Calculated properties

crystal	system	theory	remark	result
*SiFI2 → *SiFI + *I on C54-TiSi2(111) (Si-terminated)	-	harmonic transition-state theory on r2SCAN+rVV10//rev-vdW-DF2	the same calculation in rev-vdW-DF2 missed its lab check on barriers	log10 of the forward rate constant in s⁻¹ at 200 °C 11.5; log10 of the forward rate constant in s⁻¹ at 300 °C 11.6; log10 of the forward rate constant in s⁻¹ at 400 °C 11.7; log10 of the reverse reaction rate per site in s⁻¹ at unit coverages and 300 °C 10.0
clean amorphous InGaZnO4	Al atom (bonded to 3 C, and to O of the surface) of intact adsorbed AlMe3, coverage 0.86 per nm²	r2SCAN ΔSCF on r2SCAN+rVV10 geometries	not checked against measurements; one small patch, and a learned potential made the glass; at best metastable, as a reacted form is lower	EB(Al 2p3/2) − EB(Al 2p3/2, Al bonded to 3 C in gaseous AlMe3) -0.55 eV; initial-state part of the Al 2p3/2 shift (relative to Al bonded to 3 C in gaseous AlMe3) 0.93 eV; final-state (screening) part of the Al 2p3/2 shift (relative to Al bonded to 3 C in gaseous AlMe3) -1.48 eV
α-cristobalite SiO2(101) with 4.9 ≡Si-OH per nm² (one OH per surface Si bearing it)	etch step (*CH2)(*O)2SiF + HF(g) → (*O)2SiF2 + *CH3 (HF breaking the Si-C back bond; CH2 in place of one of the site's O neighbours), 1.63 nm² cell	r2SCAN+rVV10	not checked against measurements	adsorption energy of the reactant in the initial state, negative when bound -0.72 eV; reaction energy from the separated reactants to the product -0.63 eV
GaSb (gallium(III) antimonide)	B_Sb center, charge -2	DFT-r2SCAN	-	B self-force constant (same in all directions) 11.4 eV/Å²
monolayer h-BN	reaction HfCl4 → HfCl3* + Cl* (dissociative adsorption), 1.35 nm² cell	HSE06-D3(BJ)//r2SCAN+rVV10	not checked against measurements	pre-reaction adsorption energy (negative = energetically favorable) -0.52 eV; reaction energy relative to the separated reactants 2.09 eV
Cs–Tl pair (neutral atoms, isolated)	lowest electronic state found, head-on collision, by centre-of-mass energy	scalar-relativistic MP2	not checked against measurements; lacks spin-orbit coupling, which matters here	minimum interatomic separation R_min in a collision at 1 eV 2.589 Å; minimum interatomic separation R_min in a collision at 3 eV 2.336 Å; minimum interatomic separation R_min in a collision at 10 eV 1.992 Å; minimum interatomic separation R_min in a collision at 30 eV 1.665 Å; minimum interatomic separation R_min in a collision at 100 eV 1.329 Å
wurtzite GaN with 50% Er on the cation sublattice	stress-free, one quasi-random Ga24Er24N48 cell, uniform polarization reversal through the layered hexagonal structure	r2SCAN+rVV10	4f levels left out	volume per cation at the transition state 27.54 Å3; c/a ratio in the transition-state geometry 1.315; computed bandgap energy (at the transition state) 1.46 eV
gaseous Sb(OH)⁻	doublet, anion of: hydroxoantimony	ωB97X-D3(BJ)	-	Hirshfeld charge on Sb -0.67 e; Hirshfeld charge on the OH ligand -0.33 e; Sb Hirshfeld spin population 0.92; Hirshfeld spin population on the hydroxo ligand 0.08
GaN (gallium mononitride)	Ga_N center, charge +2, spin 1, about C3v symmetry, nucleus: N with 4 Ga at 1.92 to 1.96 Å, 3.3 Å from the atom with the most spin, mean of 3 alike	DD-PBE0 on HSE06 geometries	-	isotropic ¹⁴N hfcc 3.44 MHz; ¹⁴N anisotropic hyperfine constant b (A∥ = a + 2b) 1.05 MHz; e²Qq/h (¹⁴N) -0.47 MHz; ∫(ρ↑ − ρ↓) dV over the atom's Voronoi cell 0.037 electrons
a C dangling bond (backed by three Si) near the interface of SiO2 on the polar faces of 4H-SiC (model 4)	0.8 Å into the 4H-SiC from interface 2, the C face, (000-1), of 4H-SiC against SiO2, total charge 0, reaction: C• + H2 → C-H + H	r2SCAN+rVV10	one path at one site in one model; the same calculation in HSE06 missed its lab check	forward energy barrier 0.61 eV; backward barrier 0.56 eV; reaction energy, ΔE 0.05 eV
L12 scandium trialuminide	Nb_Sc center	DFT-PBEsol	not checked against measurements	ΔE^f (hydrostatic, ΔV/V0 = -1.5%) -56 meV; ΔE^f (hydrostatic, ΔV/V0 = +1.5%) 56 meV; strain-induced change in formation energy, (001) biaxial strain of -2% -128 meV; strain-induced change in formation energy, (001) biaxial strain of +2% 106 meV; formation energy change ΔE_form (uniaxial stress ∥ [100], -1% strain) -26 meV; formation energy change ΔE_form (uniaxial stress ∥ [100], +1% strain) 22 meV
H interstitial near the Si4O5N2–Si(001) interface	2.4 Å into the Si from interface 1, bonded to 2 Si at charge +1, bonded to 1 Si at charge -1	DFT-HSE06	one site in one model; its depth differs with its charge; this method missed its lab check	(+1/-1) charge transition level above the Si VBM 0.86 eV; Ec − E(+1/-1), Si 0.27 eV; E(+1/-1) − EV, with EV of amorphous Si4O5N2 3.36 eV; (+1/-1) charge transition level below the CBM of amorphous Si4O5N2 2.64 eV
unsupported (100) nanosheet comprising 6 cationic layers of antipolar Pbca-Hf0.5Zr0.5O2	indexed on a 10.0 × 5.2 × 5.1 Å cell, Hf and Zr in alternate planes, with 2 H2O taken up on each face per 27 Å² cell	HSE06 on r2SCAN+rVV10 geometries	the same calculation in r2SCAN+rVV10 missed its lab check	surface energy σ (mean of both faces, relative to the crystal and free H2O at 0 K) -0.04 J m⁻²; mean H2O uptake energy per molecule, relative to the adsorbate-free film (negative if downhill) -1.558 eV
gaseous BCl(NH2)	name: amidochloroboron	ωB97X-D3(BJ)	-	Hirshfeld charge on B 0.08 e; Hirshfeld charge on Cl -0.10 e; Hirshfeld charge of the amido ligand 0.02 e; B Hirshfeld spin population 0.77; Cl Hirshfeld spin population 0.13; amido ligand spin population (Hirshfeld) 0.10
gaseous TiF4(PH3)	name: tetrafluoro(phosphine)titanium	ωB97M-V//ωB97X-D3(BJ)	not checked against measurements	first vertical ionization energy 11.37 eV; adiabatic ionisation energy (cation relaxes to weakly associated fragments) 9.65 eV; vertical EA 0.62 eV; adiabatic EA (anion relaxes to weakly associated fragments) 1.75 eV; E(neutral) − E(anion) at the optimised anion geometry (weakly bound fragments) 2.93 eV
amorphous multicomponent oxide with In, Ga and Zn cations in a mole ratio of 1:1:2	In atom (bonded to 5 O; 2.55 Å from the defect) at an O vacancy (charge +2; the missing O was bonded to 2 In and 2 Zn; nearest metals Zn at 1.7 Å, In at 2.6 Å, Ga at 3.0 Å, Zn at 3.1 Å and Zn at 3.2 Å)	HSE06 on r2SCAN geometries	such values missed their lab check, which had only other elements; a learned potential made the glass; includes a lasting rearrangement of the glass	QCC C_Q for In-115 127 MHz
OH-terminated wz-CoO(0001), 5.7 bridge-bonded OH per nm², a model for cobalt's native oxide	MoCl5 adsorbed on a full inhibitor layer of butanethiol (bound by BuSH + OH* → C4H9S* + H2O; 5.7 per nm²), less one molecule per cell,, 1.40 nm² cell	r2SCAN+rVV10	not checked against measurements; it binds more strongly between the inhibitors; its electronic state is in doubt; the adsorbed precursor has a lower state, perhaps behind a barrier; the adsorbed precursor is ionized, so this holds only at about one per cell	ΔE_ads for the molecularly adsorbed state (negative = stable) -1.08 eV
Si (elemental silicon)	B_Si–Fe_i pair, charge 0, spin 3/2, about C3v symmetry, nucleus: Si with 4 Si at 2.35 to 2.36 Å, 4.54 Å from the atom with the most spin, mean of 3 alike	r2SCAN on HSE06 geometries	-	∫(ρ↑ − ρ↓) dV over the atom's Voronoi cell 0.005 electrons
bare Ir(111) slab	Cl atom (in Cl2Ti; bonded to Ti, and to Ir of the surface) of the adsorbed product of the step TiCl3* → TiCl2* + Cl* (earlier: TiCl4 dissociates at its bond to Cl), coverage 0.98 per nm²	r2SCAN ΔSCF on r2SCAN+rVV10 geometries	not checked against measurements; the product may have lower forms	Cl 2p3/2 binding energy shift relative to Cl bonded to Ti in gas-phase TiCl4 (work function of the adsorbate-free surface added) -1.92 eV; initial-state term of ΔEB(Cl 2p3/2) relative to Cl attached to Ti in TiCl4 gas, after adding the work function Φ of the adsorbate-free surface 0.56 eV; final-state effect on the Cl 2p3/2 core-electron binding energy shift from Cl bonded to Ti in gaseous TiCl4, with energy scales aligned by adding the adsorbate-free surface's work function -2.48 eV
an O vacancy near the interface of Al2O3 on GaN(0001)	1.1 Å into the amorphous Al2O3 from interface 1, the Ga face, (0001), of GaN against Al2O3, total charge 0, reaction: the O vacancy + H2 → 2 H on its cations	DFT-r2SCAN	one path at one site in one model; not checked against measurements	IS energy referenced to the separated reactants, neutral site and gas-phase H2 0.80 eV; apparent activation energy relative to the separated neutral site and gas-phase H2 1.20 eV; energy of the final state with respect to the neutral site plus free H2 -0.62 eV
gas-phase reaction RuF4 → RuF3 + F	-	a collision-limit estimate on PBE0-D3(BJ) with Lindemann falloff	not checked against measurements	log10 of the upper-bound rate coefficient in s⁻¹ (300 °C, 100 Pa N2 buffer gas) -15.3
magnesium at the coincidence-lattice interface of molybdenum (110) with the aluminum-terminated (0001) face of α-phase Al2O3	most stable interstitial site, one solute atom per 0.77 nm², matched at 11:4 surface cells, rotated by 7.1°, Al2O3 strained by 2.4% and -3.9%	DFT-r2SCAN	not checked against measurements; an idealized interface, with no sites tried inside the Al2O3; the cell's two interfaces act on each other across the thin layer	impurity segregation energy with respect to the substitutional position in bulk Mo (negative = attractive) -1.86 eV
the gas-phase dissociative electron attachment e⁻ + Hdmpd → dmpd + H⁻	parent molecule: 2,4-dimethyl-1,3-pentadiene, dmpd: 2,4-dimethylpentadienyl radical	CCSD(T)//ωB97X-D3(BJ)	not checked against measurements	thermodynamic energy threshold E_thr at 0 K 2.87 eV
Mo(110) (clean surface)	Mo(CO)6 adsorbed on a full inhibitor layer of HCOOH (bound by HCOOH → CHO2* + ½ H2; 7.2 per nm²), 1.54 nm² cell	r2SCAN+rVV10	-	shortest C–H distance between the molecule and an inhibitor (C in the molecule, H in the inhibitor) 2.56 Å; height of the precursor Mo atom above the topmost heavy atom of the undisturbed layer 4.2 Å; total Bader charge of the adsorbed molecule -0.02 e